{"compound": "O interstitial in a TiN(001)/monoclinic ZrO2(010)/TiN(001) stack containing 5.5 additional O per nm²", "system": "9.2×10¹³ defects/cm² in monoclinic ZrO2, 4.3 Å from the electrode's outermost atomic layer at interface 1", "method": "HSE06 hybrid DFT", "remark": "one site in one model; the defect moves or rebonds away from this site", "ΔN_Bader of the electrode due to the defect (positive for electrons gained)": -1.01, "shortest bond length of the O atom, to Zr [angstrom]": 2.07, "Bader charge of the O atom [e]": -1.35}
{"compound": "interstitial F in a W(001)/orthorhombic Hf0.5Zr0.5O2/W(001) stack", "system": "1.9 Å from the outermost electrode layer at interface 1, areal density 7.5×10¹³ cm⁻²", "method": "DFT (PBEsol)", "remark": "one site in one model", "ΔN_Bader of the electrode due to the defect (positive for electrons gained)": -0.45, "Bader charge of the F atom [e]": -0.80}
{"compound": "N on O's site in a stack of monoclinic HfO2(001) between TiN(111) electrodes", "system": "1.1 Å from the electrode's outer plane at interface 1, at a site bonded to 2 Hf + 1 Ti, 6.3×10¹³ per cm²", "method": "HSE06 hybrid DFT", "remark": "one site in one model; the defect moves or rebonds away from this site", "ΔN_Bader of the electrode due to the defect (positive for electrons gained)": -0.96, "Bader charge of the N atom [e]": -1.81}
{"compound": "interstitial H in a stack of amorphous SiO2 between Ru(0001) electrodes with 1.1 more O per nm²", "system": "1.1 Å from the electrode's outer plane at interface 1, 10.5×10¹³ per cm²", "method": "r2SCAN meta-GGA", "remark": "one site in one model", "ΔN_Bader of the electrode due to the defect (positive for electrons gained)": -0.29, "shortest bond length of the H atom, to Ru [angstrom]": 1.89, "Bader charge of the H atom [e]": -0.29}
{"compound": "La substituting for Al in amorphous Al2O3 sandwiched between Mo(110) electrodes", "system": "site in the amorphous Al2O3 film with 4 O bonds, 8.5 Å from the electrode's outermost plane at interface 1, 8.9×10¹³ cm⁻²", "method": "r2SCAN meta-GGA", "remark": "one site in one model", "ΔN_Bader of the electrode due to the defect (positive for electrons gained)": 0.16, "Bader charge of the La atom [e]": 2.22, "shortest bond length of the La atom, to O [angstrom]": 2.25}
{"compound": "interstitial O in a stack of amorphous SiO2 between TaN(001) electrodes with 4.0 more O per nm²", "system": "2.1 Å from the electrode's outer plane at interface 2, 8.0×10¹³ per cm²", "method": "HSE06 hybrid DFT", "remark": "one site in one model", "ΔN_Bader of the electrode due to the defect (positive for electrons gained)": -0.82, "Bader charge of the O atom [e]": -0.96}
{"compound": "Cl on O's site in a stack of monoclinic HfO2(010) between Pt(111) electrodes", "system": "site coordinated to 2 Hf and 1 Pt, 2.1 Å from the electrode's surface plane at interface 1, 9.4×10¹³ cm⁻²", "method": "DFT (PBEsol)", "remark": "one site in one model", "ΔN_Bader of the electrode due to the defect (positive for electrons gained)": 0.34, "Bader charge of the Cl atom [e]": -0.58}
{"compound": "interstitial F in a stack of amorphous HfO2 between W(110) electrodes with 6.2 more O per nm²", "system": "2.2 Å from the electrode's outer plane at interface 1, 8.8×10¹³ per cm²", "method": "LAK", "remark": "one site in one model", "ΔN_Bader of the electrode due to the defect (positive for electrons gained)": -0.53, "Bader charge of the F atom [e]": -0.80}
{"compound": "Si in place of Al in the a-Al2O3 stack between TaN(001) electrodes, with an added 4.8 O/nm²", "system": "2.9 Å from the electrode's outermost atomic layer at interface 1, bonded to 4 O, 8.0×10¹³ cm⁻²", "method": "r2SCAN meta-GGA", "remark": "one site in one model", "ΔN_Bader of the electrode due to the defect (positive for electrons gained)": 0.40, "shortest bond length of the Si atom, to O [angstrom]": 1.62, "Bader charge of the Si atom [e]": 3.30}
{"compound": "Cl-substituted O site in an a-HfO2 layer stack contacted by TaN(001) electrodes", "system": "site coordinated to 3 Hf and 1 Ta, 2.0 Å from the electrode's surface plane at interface 1, 8.0×10¹³ cm⁻²", "method": "DFT (PBEsol)", "remark": "one site in one model", "ΔN_Bader of the electrode due to the defect (positive for electrons gained)": 0.31, "Bader charge of the Cl atom [e]": -0.69}
{"compound": "orthorhombic Hf0.5Zr0.5O2 MIM capacitor with (111)-oriented TiN electrodes, 5.6 added O atoms per nm² and one Hf replaced by La", "system": "2.8 Å from the electrode's outermost atomic layer at interface 1, bonded to 7 O, 6.3×10¹³ cm⁻²", "method": "LAK", "remark": "one site in one model", "ΔN_Bader of the electrode due to the defect (positive for electrons gained)": -0.40, "Bader charge of the La atom [e]": 2.03}
{"compound": "interstitial O atom in a TiN(001)/amorphous Al2O3/TiN(001) structure with 5.2 O/nm² added", "system": "2.1 Å from the outermost electrode layer at interface 2, areal density 8.6×10¹³ cm⁻²", "method": "HSE06 hybrid DFT", "remark": "one site in one model; the defect moves or rebonds away from this site; includes another atom's leaving its site", "ΔN_Bader of the electrode due to the defect (positive for electrons gained)": -1.55, "Bader charge of the O atom [e]": -1.42}
{"compound": "H on O's site in a stack of monoclinic HfO2(001) between Ti3AlC(001) electrodes", "system": "8.7 Å from the electrode's outer plane at interface 1, in the monoclinic HfO2, at a site bonded to 3 Hf, 7.5×10¹³ per cm²", "method": "LAK", "remark": "one site in one model; unstable Bader basins", "ΔN_Bader of the electrode due to the defect (positive for electrons gained)": 0.13, "Bader charge of the H atom [e]": -0.66}
{"compound": "N substituting for O in a stack of monoclinic HfO2(010) sandwiched between Mo(110) electrodes with 5.6 extra O atoms/nm²", "system": "in the m-HfO2 dielectric, 4.5 Å from the terminating plane of the electrode at interface 1, first shell of 3 Hf, density per area 9.4×10¹³ cm⁻²", "method": "r2SCAN meta-GGA", "remark": "one site in one model", "ΔN_Bader of the electrode due to the defect (positive for electrons gained)": -0.36, "Bader charge of the N atom [e]": -1.68, "shortest bond length of the N atom, to Hf [angstrom]": 2.03}
{"compound": "La on Hf's site in a stack of amorphous HfO2 and amorphous SiO2 between TiN(001) electrodes with 1.7 more O per nm²", "system": "11.2 Å from the electrode's outer plane at interface 2 (with the amorphous SiO2) and 0.3 Å from the boundary between the oxides, in the amorphous HfO2, at a site bonded to 6 O, 8.6×10¹³ per cm²", "method": "r2SCAN meta-GGA", "remark": "one site in one model", "ΔN_Bader of the electrode due to the defect (positive for electrons gained)": -0.51, "Bader charge of the La atom [e]": 2.23, "shortest bond length of the La atom, to O [angstrom]": 2.22}
{"compound": "V_O in an W(110)/a-SiO2/W(110) stack with 1.8 extra O atoms per nm²", "system": "site in the amorphous SiO2 film with 2 Si bonds, 3.9 Å from the electrode's outermost plane at interface 1, 8.8×10¹³ cm⁻²", "method": "HSE06 hybrid DFT", "remark": "one site in one model", "ΔN_Bader of the electrode due to the defect (positive for electrons gained)": 0.00, "closest Si-Si approach across the vacancy [angstrom]": 2.38}
{"compound": "interstitial O in a stack of amorphous HfO2 between Ru(0001) electrodes", "system": "2.2 Å from the electrode's outer plane at interface 1, 10.5×10¹³ per cm²", "method": "HSE06 hybrid DFT", "remark": "one site in one model; run without spin", "ΔN_Bader of the electrode due to the defect (positive for electrons gained)": -0.95, "Bader charge of the O atom [e]": -1.32}
{"compound": "V_O in an W(110)/a-Al2O3/W(110) stack with 6.2 extra O atoms per nm²", "system": "site in the amorphous Al2O3 film with 3 Al bonds, 7.9 Å from the electrode's outermost plane at interface 2, 8.8×10¹³ cm⁻²", "method": "LAK", "remark": "one site in one model; unstable Bader basins", "ΔN_Bader of the electrode due to the defect (positive for electrons gained)": 0.96}